Relaxed structures from a DFT study of CCHCHCHCHC adsorbed on Ir(100)

They can include metastable forms and reference structures, such as a clean host or a free molecule. Learned potentials proposed many of the starting structures, and made any amorphous part.

A slab (C6H4Ir80), relaxed in rev-vdW-DF2 with the first 48 atoms held:
90
Lattice="10.9144 0 0 0 10.9144 0 0 0 25" pbc="T T F"
Ir 0 0 6
Ir 2.729 0 6
Ir 5.457 0 6
Ir 8.186 0 6
Ir 0 2.729 6
Ir 2.729 2.729 6
Ir 5.457 2.729 6
Ir 8.186 2.729 6
Ir 0 5.457 6
Ir 2.729 5.457 6
Ir 5.457 5.457 6
Ir 8.186 5.457 6
Ir 0 8.186 6
Ir 2.729 8.186 6
Ir 5.457 8.186 6
Ir 8.186 8.186 6
Ir 1.364 1.364 7.929
Ir 4.093 1.364 7.929
Ir 6.822 1.364 7.929
Ir 9.55 1.364 7.929
Ir 1.364 4.093 7.929
Ir 4.093 4.093 7.929
Ir 6.822 4.093 7.929
Ir 9.55 4.093 7.929
Ir 1.364 6.822 7.929
Ir 4.093 6.822 7.929
Ir 6.822 6.822 7.929
Ir 9.55 6.822 7.929
Ir 1.364 9.55 7.929
Ir 4.093 9.55 7.929
Ir 6.822 9.55 7.929
Ir 9.55 9.55 7.929
Ir 0 0 9.859
Ir 2.729 0 9.859
Ir 5.457 0 9.859
Ir 8.186 0 9.859
Ir 0 2.729 9.859
Ir 2.729 2.729 9.859
Ir 5.457 2.729 9.859
Ir 8.186 2.729 9.859
Ir 0 5.457 9.859
Ir 2.729 5.457 9.859
Ir 5.457 5.457 9.859
Ir 8.186 5.457 9.859
Ir 0 8.186 9.859
Ir 2.729 8.186 9.859
Ir 5.457 8.186 9.859
Ir 8.186 8.186 9.859
Ir 1.364 1.386 11.798
Ir 4.11 1.372 11.822
Ir 9.533 1.372 11.822
Ir 1.364 4.109 11.814
Ir 4.097 4.094 11.815
Ir 6.822 4.084 11.82
Ir 9.546 4.094 11.815
Ir 1.364 6.836 11.836
Ir 4.106 6.816 11.815
Ir 6.822 6.813 11.819
Ir 9.537 6.816 11.815
Ir 6.822 9.543 11.828
Ir 1.364 9.554 11.785
Ir 4.087 9.556 11.777
Ir 9.556 9.555 11.777
Ir 6.822 1.345 11.851
Ir 0 2.744 13.631
Ir 2.728 2.744 13.631
Ir 5.458 2.732 13.648
Ir 8.185 2.732 13.648
Ir 2.733 5.451 13.64
Ir 5.46 5.452 13.643
Ir 8.183 5.452 13.643
Ir 10.91 5.451 13.64
Ir 0.025 0.034 13.682
Ir 2.704 0.034 13.683
Ir 0.021 8.183 13.7
Ir 2.708 8.183 13.7
Ir 5.449 8.189 13.707
Ir 8.194 8.189 13.707
Ir 5.422 10.886 13.721
Ir 8.221 10.886 13.721
C 4.149 9.468 14.729
C 9.494 9.469 14.729
C 3.021 9.189 15.614
C 10.621 9.189 15.615
C 0.618 10.387 15.694
C 2.109 10.387 15.694
H 0.202 0.29 16.303
H 2.526 0.289 16.304
H 3.068 8.428 16.408
H 10.574 8.428 16.408

A slab (C6H4Ir80), relaxed in rev-vdW-DF2 with the first 48 atoms held:
90
Lattice="10.9144 0 0 0 10.9144 0 0 0 25" pbc="T T F"
Ir 0 0 6
Ir 2.729 0 6
Ir 5.457 0 6
Ir 8.186 0 6
Ir 0 2.729 6
Ir 2.729 2.729 6
Ir 5.457 2.729 6
Ir 8.186 2.729 6
Ir 0 5.457 6
Ir 2.729 5.457 6
Ir 5.457 5.457 6
Ir 8.186 5.457 6
Ir 0 8.186 6
Ir 2.729 8.186 6
Ir 5.457 8.186 6
Ir 8.186 8.186 6
Ir 1.364 1.364 7.929
Ir 4.093 1.364 7.929
Ir 6.822 1.364 7.929
Ir 9.55 1.364 7.929
Ir 1.364 4.093 7.929
Ir 4.093 4.093 7.929
Ir 6.822 4.093 7.929
Ir 9.55 4.093 7.929
Ir 1.364 6.822 7.929
Ir 4.093 6.822 7.929
Ir 6.822 6.822 7.929
Ir 9.55 6.822 7.929
Ir 1.364 9.55 7.929
Ir 4.093 9.55 7.929
Ir 6.822 9.55 7.929
Ir 9.55 9.55 7.929
Ir 0 0 9.859
Ir 2.729 0 9.859
Ir 5.457 0 9.859
Ir 8.186 0 9.859
Ir 0 2.729 9.859
Ir 2.729 2.729 9.859
Ir 5.457 2.729 9.859
Ir 8.186 2.729 9.859
Ir 0 5.457 9.859
Ir 2.729 5.457 9.859
Ir 5.457 5.457 9.859
Ir 8.186 5.457 9.859
Ir 0 8.186 9.859
Ir 2.729 8.186 9.859
Ir 5.457 8.186 9.859
Ir 8.186 8.186 9.859
Ir 1.367 1.377 11.822
Ir 4.096 1.383 11.817
Ir 6.819 1.37 11.814
Ir 9.548 1.36 11.808
Ir 1.361 4.094 11.811
Ir 4.089 4.105 11.814
Ir 6.819 4.091 11.808
Ir 9.528 4.078 11.796
Ir 1.367 6.832 11.8
Ir 4.084 6.831 11.784
Ir 6.822 6.817 11.812
Ir 9.547 6.809 11.829
Ir 9.567 9.532 11.84
Ir 1.375 9.563 11.823
Ir 4.103 9.56 11.816
Ir 6.84 9.558 11.804
Ir 0.001 0.008 13.637
Ir 2.743 0.04 13.627
Ir 5.471 0.007 13.63
Ir 8.188 0.002 13.636
Ir 5.455 2.746 13.635
Ir 8.178 2.726 13.635
Ir 10.901 2.723 13.632
Ir 2.729 2.757 13.64
Ir 8.164 5.443 13.637
Ir 8.175 8.185 13.637
Ir 10.869 5.402 13.704
Ir 5.407 5.477 13.686
Ir 0.038 8.194 13.711
Ir 5.479 8.18 13.68
Ir 2.678 5.543 13.819
Ir 2.804 8.284 13.784
C 4.218 6.827 14.761
C 1.146 6.386 14.876
C 0.972 7.594 15.632
C 2.22 8.427 15.841
C 4.167 6.976 16.211
H 1.948 9.444 16.162
H 0.158 7.649 16.37
C 3.231 7.797 16.728
H 4.88 6.423 16.829
H 3.164 7.983 17.805

A slab (C6H4Ir80), relaxed in rev-vdW-DF2 with the first 48 atoms held:
90
Lattice="10.9144 0 0 0 10.9144 0 0 0 25" pbc="T T F"
Ir 0 0 6
Ir 2.729 0 6
Ir 5.457 0 6
Ir 8.186 0 6
Ir 0 2.729 6
Ir 2.729 2.729 6
Ir 5.457 2.729 6
Ir 8.186 2.729 6
Ir 0 5.457 6
Ir 2.729 5.457 6
Ir 5.457 5.457 6
Ir 8.186 5.457 6
Ir 0 8.186 6
Ir 2.729 8.186 6
Ir 5.457 8.186 6
Ir 8.186 8.186 6
Ir 1.364 1.364 7.929
Ir 4.093 1.364 7.929
Ir 6.822 1.364 7.929
Ir 9.55 1.364 7.929
Ir 1.364 4.093 7.929
Ir 4.093 4.093 7.929
Ir 6.822 4.093 7.929
Ir 9.55 4.093 7.929
Ir 1.364 6.822 7.929
Ir 4.093 6.822 7.929
Ir 6.822 6.822 7.929
Ir 9.55 6.822 7.929
Ir 1.364 9.55 7.929
Ir 4.093 9.55 7.929
Ir 6.822 9.55 7.929
Ir 9.55 9.55 7.929
Ir 0 0 9.859
Ir 2.729 0 9.859
Ir 5.457 0 9.859
Ir 8.186 0 9.859
Ir 0 2.729 9.859
Ir 2.729 2.729 9.859
Ir 5.457 2.729 9.859
Ir 8.186 2.729 9.859
Ir 0 5.457 9.859
Ir 2.729 5.457 9.859
Ir 5.457 5.457 9.859
Ir 8.186 5.457 9.859
Ir 0 8.186 9.859
Ir 2.729 8.186 9.859
Ir 5.457 8.186 9.859
Ir 8.186 8.186 9.859
Ir 1.355 1.375 11.822
Ir 4.092 1.358 11.797
Ir 6.821 1.383 11.823
Ir 9.532 1.353 11.844
Ir 1.341 4.114 11.779
Ir 4.088 4.111 11.805
Ir 6.816 4.092 11.823
Ir 9.543 4.084 11.807
Ir 1.372 6.831 11.807
Ir 4.099 6.823 11.823
Ir 6.826 6.803 11.805
Ir 9.573 6.8 11.779
Ir 4.093 9.532 11.822
Ir 9.559 9.539 11.822
Ir 1.383 9.562 11.845
Ir 6.823 9.556 11.798
Ir 0 0 13.649
Ir 8.168 2.734 13.648
Ir 10.9 2.744 13.633
Ir 8.196 5.441 13.628
Ir 0 5.457 13.629
Ir 2.719 5.473 13.628
Ir 5.457 5.457 13.643
Ir 0.014 8.171 13.633
Ir 2.747 8.18 13.648
Ir 2.725 0.012 13.718
Ir 5.457 0 13.694
Ir 2.654 2.807 13.711
Ir 8.26 8.108 13.711
Ir 8.189 10.902 13.717
Ir 5.378 2.708 13.752
Ir 5.536 8.206 13.753
C 3.899 1.907 14.885
C 7.014 9.005 14.886
C 3.649 0.711 15.657
C 7.264 10.202 15.657
C 6.138 0.222 15.798
C 4.776 10.692 15.798
H 6.367 1.248 16.101
H 4.547 9.666 16.101
H 2.825 0.698 16.381
H 8.09 10.216 16.379

A slab (C6H4Ir80), relaxed in rev-vdW-DF2 with the first 48 atoms held:
90
Lattice="10.9144 0 0 0 10.9144 0 0 0 25" pbc="T T F"
Ir 0 0 6
Ir 2.729 0 6
Ir 5.457 0 6
Ir 8.186 0 6
Ir 0 2.729 6
Ir 2.729 2.729 6
Ir 5.457 2.729 6
Ir 8.186 2.729 6
Ir 0 5.457 6
Ir 2.729 5.457 6
Ir 5.457 5.457 6
Ir 8.186 5.457 6
Ir 0 8.186 6
Ir 2.729 8.186 6
Ir 5.457 8.186 6
Ir 8.186 8.186 6
Ir 1.364 1.364 7.929
Ir 4.093 1.364 7.929
Ir 6.822 1.364 7.929
Ir 9.55 1.364 7.929
Ir 1.364 4.093 7.929
Ir 4.093 4.093 7.929
Ir 6.822 4.093 7.929
Ir 9.55 4.093 7.929
Ir 1.364 6.822 7.929
Ir 4.093 6.822 7.929
Ir 6.822 6.822 7.929
Ir 9.55 6.822 7.929
Ir 1.364 9.55 7.929
Ir 4.093 9.55 7.929
Ir 6.822 9.55 7.929
Ir 9.55 9.55 7.929
Ir 0 0 9.859
Ir 2.729 0 9.859
Ir 5.457 0 9.859
Ir 8.186 0 9.859
Ir 0 2.729 9.859
Ir 2.729 2.729 9.859
Ir 5.457 2.729 9.859
Ir 8.186 2.729 9.859
Ir 0 5.457 9.859
Ir 2.729 5.457 9.859
Ir 5.457 5.457 9.859
Ir 8.186 5.457 9.859
Ir 0 8.186 9.859
Ir 2.729 8.186 9.859
Ir 5.457 8.186 9.859
Ir 8.186 8.186 9.859
Ir 1.385 1.345 11.786
Ir 9.569 1.345 11.814
Ir 4.098 1.38 11.807
Ir 6.838 1.371 11.831
Ir 1.387 4.095 11.814
Ir 6.809 4.085 11.807
Ir 9.559 4.085 11.783
Ir 1.36 6.821 11.83
Ir 4.076 6.836 11.826
Ir 6.8 6.824 11.805
Ir 9.557 6.832 11.832
Ir 1.343 9.539 11.812
Ir 9.542 9.534 11.837
Ir 4.062 9.58 11.771
Ir 6.818 9.567 11.806
Ir 4.118 4.126 11.859
Ir 5.441 0.012 13.621
Ir 2.74 2.719 13.633
Ir 5.466 2.709 13.641
Ir 8.18 5.454 13.597
Ir 2.713 8.202 13.634
Ir 0.011 10.899 13.635
Ir 2.725 10.911 13.63
Ir 8.187 10.909 13.649
Ir 0.069 2.659 13.715
Ir 8.197 2.737 13.698
Ir 2.714 5.47 13.659
Ir 10.899 8.167 13.659
Ir 5.394 8.266 13.678
Ir 10.869 5.379 13.752
Ir 8.124 8.147 13.782
Ir 5.486 5.384 13.876
C 10.01 3.89 14.857
C 6.641 7.456 14.925
C 8.774 3.738 15.593
C 8.039 5.034 15.657
C 6.015 6.437 15.75
C 6.583 5.128 15.867
H 8.603 5.84 16.151
H 5.146 6.729 16.346
H 8.691 2.976 16.381
H 6.057 4.369 16.455

A slab (C6H4Ir80), relaxed in rev-vdW-DF2 with the first 48 atoms held:
90
Lattice="10.9144 0 0 0 10.9144 0 0 0 25" pbc="T T F"
Ir 0 0 6
Ir 2.729 0 6
Ir 5.457 0 6
Ir 8.186 0 6
Ir 0 2.729 6
Ir 2.729 2.729 6
Ir 5.457 2.729 6
Ir 8.186 2.729 6
Ir 0 5.457 6
Ir 2.729 5.457 6
Ir 5.457 5.457 6
Ir 8.186 5.457 6
Ir 0 8.186 6
Ir 2.729 8.186 6
Ir 5.457 8.186 6
Ir 8.186 8.186 6
Ir 1.364 1.364 7.929
Ir 4.093 1.364 7.929
Ir 6.822 1.364 7.929
Ir 9.55 1.364 7.929
Ir 1.364 4.093 7.929
Ir 4.093 4.093 7.929
Ir 6.822 4.093 7.929
Ir 9.55 4.093 7.929
Ir 1.364 6.822 7.929
Ir 4.093 6.822 7.929
Ir 6.822 6.822 7.929
Ir 9.55 6.822 7.929
Ir 1.364 9.55 7.929
Ir 4.093 9.55 7.929
Ir 6.822 9.55 7.929
Ir 9.55 9.55 7.929
Ir 0 0 9.859
Ir 2.729 0 9.859
Ir 5.457 0 9.859
Ir 8.186 0 9.859
Ir 0 2.729 9.859
Ir 2.729 2.729 9.859
Ir 5.457 2.729 9.859
Ir 8.186 2.729 9.859
Ir 0 5.457 9.859
Ir 2.729 5.457 9.859
Ir 5.457 5.457 9.859
Ir 8.186 5.457 9.859
Ir 0 8.186 9.859
Ir 2.729 8.186 9.859
Ir 5.457 8.186 9.859
Ir 8.186 8.186 9.859
Ir 1.359 1.36 11.81
Ir 4.077 1.36 11.808
Ir 6.809 1.365 11.81
Ir 9.545 1.374 11.813
Ir 1.352 4.09 11.819
Ir 4.07 4.098 11.803
Ir 6.805 4.098 11.808
Ir 9.533 4.095 11.829
Ir 1.365 6.819 11.811
Ir 4.085 6.828 11.805
Ir 6.824 6.837 11.806
Ir 9.561 6.82 11.827
Ir 1.375 9.532 11.8
Ir 4.096 9.548 11.809
Ir 6.84 9.568 11.837
Ir 9.565 9.552 11.833
Ir 5.448 0.005 13.634
Ir 2.723 2.725 13.637
Ir 5.41 2.738 13.617
Ir 2.733 5.461 13.635
Ir 5.441 5.467 13.626
Ir 8.137 5.49 13.639
Ir 0.014 8.165 13.647
Ir 2.733 8.182 13.636
Ir 5.455 8.186 13.634
Ir 8.185 8.183 13.643
Ir 2.736 10.904 13.632
Ir 8.171 0.035 13.723
Ir 8.065 2.773 13.698
Ir 10.907 5.439 13.739
Ir 0.049 10.876 13.71
Ir 10.872 2.673 13.885
C 10.002 1.158 14.904
C 10.378 4.155 15.082
C 8.783 1.069 15.637
C 8.02 2.365 15.809
H 7 2.151 16.155
C 9.723 4.184 16.35
H 8.643 0.267 16.377
C 8.636 3.419 16.646
H 10.074 4.928 17.074
H 8.123 3.628 17.592
